Simulation summary

crystal & space group & system & method & remark & result \\
\hline
ordered Rb0.8K0.2H & R-3m, rhombohedral & calcium atom occupying a rubidium lattice site (CaRb) (site 2 of 2), substituted fraction x = 1/12 & DFT (PBEsol) & - & calculated largest energy gap near the Fermi level 2.636 eV; calculated ε(lowest unoccupied) − ε(highest occupied) 0.000 eV \\
Hf2Zn3Ga & Fmmm, orthorhombic & aluminum atom occupying a zinc lattice site (AlZn) (site 2 of 2), substituted fraction x = 1/18 & r2SCAN meta-GGA & - & N(E) within ~0.4 eV of E_F 0.373 states/eV per atom \\
ordered CoTeCl0.5Br0.5 & Pmm2, orthorhombic & nanosheet, 1-layer-thick film & rVV10 & doubtful & electron work function 6.2 eV \\
Cr8Co & I4/mmm, tetragonal & - & MEAM (force field) & - & single-crystal elastic constant C44 107.0 GPa; highest Γ-point phonon frequency of the simulation cell 299.4 cm^-1; Poisson's ratio (Hill) 0.266; longitudinal wave velocity of the polycrystalline aggregate 6.610 km/s; speed of sound (shear waves, polycrystal) 3.731 km/s; Debye temperature (elastic) 543.5 K \\